Simulation summary

Pb5Se4Te (R-3m) / GFN1-xTB (tight binding) (remark: without LO-TO splitting) / maximum zone-center phonon frequency (no LO-TO splitting) 191 cm⁻¹
MnCoP4 (P2/m), on the lattice of MnRuP4 / DFT (PBEsol) (remark: without LO-TO splitting) / maximum zone-center phonon frequency (no LO-TO splitting) 415 cm⁻¹
Mg2NBr (R3m) / DFT (PBEsol) (remark: without LO-TO splitting) / maximum zone-center phonon frequency (no LO-TO splitting) 437 cm⁻¹
TlLuK2I6 (R3) / DFT (r2SCAN) (remark: without LO-TO splitting) / maximum zone-center phonon frequency (no LO-TO splitting) 120 cm⁻¹